Calculated properties

Compound	System	Theory	Remark	Lower limit of lg(r_TiN(100)/r_Si3N4) at 150 °C	Lower limit of lg(r_TiN(100)/r_Si3N4) at 250 °C	Lower limit of lg(r_TiN(100)/r_Si3N4) at 350 °C	Upper-bound log10 uptake-rate ratio TiN(100)/Si3N4 at 150 °C	Upper-bound log10 uptake-rate ratio TiN(100)/Si3N4 at 250 °C	Upper-bound log10 uptake-rate ratio TiN(100)/Si3N4 at 350 °C
bare TiN(100) versus amorphous Si3N4 with 4.3 NH2 and 4.3 NH per nm²	initial uptake of tricarbonyl(trimethylenemethane)ruthenium after the inhibitor pyrrole (100 Pa; a full layer wherever it stays), precursor at 10 Pa	transition-state theory on r2SCAN+rVV10 (no better than guessing on published processes)	this method missed its lab check on sticking probabilities; first steps on ideal surfaces, not a film's selectivity; one patch of a glass that a learned potential made; the limits are for a further step that takes 1 s or no time; the slab has a lower form; this approach missed its lab check on selectivity; uptake on Si3N4 is rough; uptake on TiN(100) is rough	-14.3	-12.4	-10.7	-3.9	-1.8	-1.8